Calculated properties

We ran r²SCAN+rVV10 on NaCa₄Hg₂TlC₁₆ (space group P3̄m1, No. 164) and found that its mass per unit volume is 4.58 g/cm³, its formation energy ΔEcp relative to the most competing phases is 51 meV atom⁻¹, its energy of cohesion is 5.84 eV/atom and its DOS at EF is 0.23 per eV per atom.
When CsCuMo3O10 (space group Pnma) is calculated with r²SCAN+U, the mass per unit volume is 4.61 g/cm³ and the formation energy ΔEcp relative to the most competing phases is 1 meV atom⁻¹.
We ran r²SCAN+rVV10 on Na₆SrCaBi₂O₁₀ (space group C2, No. 5) and found that its mass per unit volume is 5.29 g/cm³, its formation energy ΔEcp relative to the most competing phases is 8 meV atom⁻¹ and its energy of cohesion is 4.11 eV/atom.
We ran r2SCAN on Bi₂(SeO₄)₃ (space group R3̄, No. 148) and found that its mass per unit volume is 4.39 g/cm³, its formation energy ΔEcp relative to the most competing phases is 17 meV atom⁻¹ and its energy of cohesion is 3.60 eV/atom.
When Zr₅Sn₄ (space group P6₃/mcm, No. 193) is calculated with r2SCAN, the mass per unit volume is 7.69 g/cm³, the formation energy ΔEcp relative to the most competing phases is -38 meV atom⁻¹, the energy of cohesion is 5.23 eV/atom and the DOS at EF is 0.48 per eV per atom.
We ran r2SCAN on Ba₇Ru₈O₃₂ (space group P4̄, No. 81) and found that its mass per unit volume is 4.73 g/cm³, its formation energy ΔEcp relative to the most competing phases is 30 meV atom⁻¹ and its DOS at EF is 0.36 per eV per atom.
We ran r2SCAN on Mo₆Ru₃PtN₂ (space group P6̄m2, No. 187) and found that its mass per unit volume is 11.55 g/cm³, its energy of cohesion is 5.86 eV/atom and its DOS at EF is 0.658 per eV per atom.
When InN (indium nitride) (space group P6₃mc, No. 186) is calculated with r2SCAN, the mass per unit volume is 6.85 g/cm³, the formation energy ΔEcp relative to the most competing phases is 9 meV atom⁻¹ and the energy of cohesion is 3.68 eV/atom. Experimentally, InN (wurtzite, P63mc) has a density of 6.88 g/cm³ (300 K) and a cohesive energy of 175 kcal/mol.
We ran r²SCAN+D4 on ScBr₂ (space group P6₃/mmc, No. 194) and found that its mass per unit volume is 4.29 g/cm³ and its formation energy ΔEcp relative to the most competing phases is -5 meV atom⁻¹.
When Cs₂Cu₃Au₃S₄ (space group P3̄m1, No. 164) is calculated with r²SCAN+rVV10, the mass per unit volume is 6.02 g/cm³ and the formation energy ΔEcp relative to the most competing phases is 28 meV atom⁻¹.
When Mg₁₂SbTe₁₀I (space group P4̄m2, No. 115) is calculated with r²SCAN+rVV10, the mass per unit volume is 3.76 g/cm³, the formation energy ΔEcp relative to the most competing phases is 9 meV atom⁻¹ and the energy of cohesion is 3.10 eV/atom.
When Lu₁₅IrO₂₄ (space group R3̄, No. 148) is calculated with r2SCAN, the mass per unit volume is 9.58 g/cm³, the formation energy ΔEcp relative to the most competing phases is 32 meV atom⁻¹ and the energy of cohesion is 7.09 eV/atom.
We ran r2SCAN on LiLu₂BiO₆ (space group P2₁/c, No. 14) and found that its mass per unit volume is 8.78 g/cm³, its formation energy ΔEcp relative to the most competing phases is 39 meV atom⁻¹ and its energy of cohesion is 5.52 eV/atom.
We ran r²SCAN+U on RbBaPbF₅ (space group Cc, No. 9) and found that its mass per unit volume is 5.01 g/cm³ and its formation energy ΔEcp relative to the most competing phases is 69 meV atom⁻¹.
We ran r2SCAN on ZrIr₂Zn (space group P4/mmm, No. 123) and found that its mass per unit volume is 14.49 g/cm³, its formation energy ΔEcp relative to the most competing phases is -3 meV atom⁻¹, its energy of cohesion is 6.09 eV/atom and its DOS at EF is 0.21 per eV per atom.
We ran r2SCAN on YB₃C₃ (space group Cmme, No. 67) and found that its mass per unit volume is 3.53 g/cm³, its energy of cohesion is 6.81 eV/atom and its DOS at EF is 0.015 per eV per atom.